With rev-vdW-DF2//r²SCAN+rVV10, we obtain for the reaction Mo(CO)6 → Mo(CO)5* + CO at a full inhibitor layer of 1-octanethiol (bound by OctSH + OH* → C8H17S* + H2O; 4.5 per nm²), less one molecule per cell, on a-Al2O3 with a surface OH coverage of 7.2 per nm² (1.11 nm² cell) (remark: not checked against measurements; from a constrained structure, not a true saddle; one patch of a glass that a learned potential made; the slab has a lower form) an energy of the transition state with respect to the separated reactants of 3.88 eV and an energy barrier with respect to the adsorbed state of 4.28 eV. With optB88-vdW//r²SCAN+rVV10, we obtain for the reaction O-H* + Si2Cl6 → O-Si(SiCl3)Cl2* + HCl at a full inhibitor layer of (dimethylamino)trimethylsilane (bound by SiMe3(NMe2) + H* → SiC3H9* + C2H7N; 2.8 per nm²), less one molecule per cell, on a-SiO2 with a surface OH coverage of 4.1 per nm² (1.45 nm² cell) (remark: not checked against measurements; one patch of a glass that a learned potential made; the slab has a lower form) an energy of the transition state with respect to the separated reactants of 0.48 eV, an energy barrier with respect to the adsorbed state of 1.29 eV, a ΔE‡ shift of the TS level by the inhibitor (inhibited − uninhibited, best site on each) of 0.61 eV, a reaction energy with the products still adsorbed, referenced to the separated reactants of -0.44 eV and a net reaction energy with reactants and products at infinite separation of -0.08 eV. Calculations on the reaction [C5H13O2Si]* + HfCl4 → Cl* + [C5H13O2Si]HfCl3* at a full inhibitor layer of trimethoxy(propyl)silane (bound by Si(nPr)(OMe)3 + H* → SiC5H13O2* + CH4O; 2.3 per nm²) on hydroxylated m-ZrO2(-111) surface (4.5 bridging OH/nm²) (1.33 nm² cell) with optB88-vdW//r²SCAN+rVV10 (remark: not checked against measurements; from a constrained structure, not a true saddle; the constraint may raise the top) yield an energy of the transition state with respect to the separated reactants of 0.78 eV and an energy barrier with respect to the adsorbed state of 1.23 eV. Calculations on the reaction [C2H3O2]* + AlMe3 → Me* + [C2H3O2]AlMe2* (AlMe3 = trimethylaluminium) at a full inhibitor layer of acetic acid (bound by AcOH → C2H3O2* + ½ H2; 7.6 per nm²), less one molecule per cell, on bare Ru(0001) (1.57 nm² cell) with r²SCAN+rVV10 (remark: not checked against measurements; a higher saddle may lie on the way; an unconfirmed saddle) yield an energy of the transition state with respect to the separated reactants of -0.07 eV and an energy barrier with respect to the adsorbed state of 0.62 eV. Calculations on the reaction Ru(C6H6)(chd) → Ru(C6H6)* + chd (Ru(C6H6)(chd) = (benzene)(1,3-cyclohexadiene)ruthenium) at a full inhibitor layer of acetic acid (bound by AcOH + NH2* → C2H3O2* + NH3; 4.3 per nm²) on amorphous Si3N4 with 4.3×10¹⁴ cm⁻² NH2 and 4.3×10¹⁴ cm⁻² NH (1.16 nm² cell) with r²SCAN+rVV10 (remark: not checked against measurements; from a constrained structure, not a true saddle; its edge-sharing tetrahedra may be unusually reactive; one patch of a glass that a learned potential made; the constraint may raise the top; the slab has a lower form; the true top may be higher) yield an energy of the transition state with respect to the separated reactants of 3.06 eV, an energy barrier with respect to the adsorbed state of 3.87 eV and a ΔE‡ shift of the TS level by the inhibitor (inhibited − uninhibited, best site on each) of 1.25 eV. With r²SCAN+rVV10, we obtain for the reaction [C4H9S]* + Mo(MeCp)(CO)2(NO) → [C4H9S]Mo(MeCp)(CO)(NO)* + CO (Mo(MeCp)(CO)2(NO) = dicarbonyl(methylcyclopentadienyl)(nitrosyl)molybdenum) at a full inhibitor layer of butanethiol (bound by BuSH → C4H9S* + ½ H2; 5.9 per nm²), less one molecule per cell, on pristine Mo(110) (1.54 nm² cell) (remark: not checked against measurements; from a constrained structure, not a true saddle; the top may be a constrained point on the way into the layer) an energy of the transition state with respect to the separated reactants of 1.47 eV. With PBE0-D3(BJ) on r²SCAN+rVV10 geometries, we obtain for the reaction Si-H + H2 → Si-H + H2 of one molecule with one Si-H bond in hydrogenated amorphous silicon carbide (SiC:H) with 42% H (modelled as Si40C44H60) (at one 1.47 Å bond picked for a low transition state, with the attacked Si bonded to 1 H and 3 C, and the leaving H to 1 Si) (remark: barely checked against measurements; the glass is a bond-switching model; other bonds change too; probably about 0.2 eV too low, to judge by coupled cluster on molecules) a TS energy (relative to the isolated molecule and bare glass) of 2.32 eV and an activation barrier ΔE‡ referenced to the molecule's most stable precursor state at the bond of 2.36 eV. With rev-vdW-DF2//r²SCAN+rVV10, we obtain for the reaction HfCl4 → HfCl3* + Cl* at a full inhibitor layer of CF3COOH (bound by CF3COOH → C2OF3* + O* + ½ H2; 3.4 per nm²), less one molecule per cell, on pristine W(110) (1.48 nm² cell) (remark: not checked against measurements; an unconfirmed saddle) an energy of the transition state with respect to the separated reactants of -1.48 eV and a ΔE‡ shift of the TS level by the inhibitor (inhibited − uninhibited, best site on each) of 1.14 eV. With r²SCAN+rVV10, we obtain for the reaction HfCp(NMe2)3 → HfCp(NMe2)3* (between the inhibitors; HfCp(NMe2)3 = (cyclopentadienyl)tris(dimethylamido)hafnium) at a full inhibitor layer of 1,3-dimethylimidazol-2-ylidene (bound by IMe + H* → C5H9N2*; 0.8 per nm²) on a-HfO2 with a surface OH coverage of 6.7 per nm² (1.19 nm² cell) (remark: not checked against measurements; one patch of a glass that a learned potential made; the top may be a constrained point on the way into the layer) an energy of the transition state with respect to the separated reactants of -1.00 eV and an energy barrier with respect to the adsorbed state of 0.37 eV. Calculations on the reaction [C2H3O2]* + MoO2Cl2 → Cl* + [C2H3O2]MoO2Cl* at a full inhibitor layer of acetic acid (bound by AcOH → C2H3O2* + ½ H2; 6.8 per nm²), less one molecule per cell, on pristine Co(0001) (1.47 nm² cell) with rev-vdW-DF2//r²SCAN+rVV10 (remark: not checked against measurements; a lower path may exist; the top may be a constrained point on the way into the layer) yield an energy of the transition state with respect to the separated reactants of -0.67 eV. With r²SCAN on r²SCAN+rVV10 geometries, we obtain for the reaction Si-C + NH3 → Si-NH2 + H-C of one molecule with one Si-C bond in organosilicate glass (SiCOH) with CH2 as a quarter of its bridges (modelled as Si32C16O48H32) (at one 1.88 Å bond picked for a low transition state, with the attacked Si bonded to 1 O and 3 C, and the leaving C to 2 H and 2 Si at angles of 103°, 112° and 120° to the bond) (remark: barely checked against measurements; the glass is a bond-switching model; probably about 0.2 eV too low, to judge by coupled cluster on molecules) a TS energy (relative to the isolated molecule and bare glass) of 1.77 eV and an activation barrier ΔE‡ referenced to the molecule's most stable precursor state at the bond of 0.75 eV. Calculations on the reaction [C2H5O]* + Ru(EtCp)2 → EtCp* + [C2H5O]Ru(EtCp) (Ru(EtCp)2 = bis(ethylcyclopentadienyl)ruthenium) at a full inhibitor layer of ethanol (bound by EtOH → C2H5O* + ½ H2; 4.7 per nm²), less one molecule per cell, on pristine Cu(111) (1.48 nm² cell) with r²SCAN+rVV10 (remark: not checked against measurements; a lower path may exist; an inhibitor lifts off the surface, over an unknown barrier; from a constrained structure, not a true saddle) yield an energy of the transition state with respect to the separated reactants of 1.87 eV and an energy barrier with respect to the adsorbed state of 2.64 eV.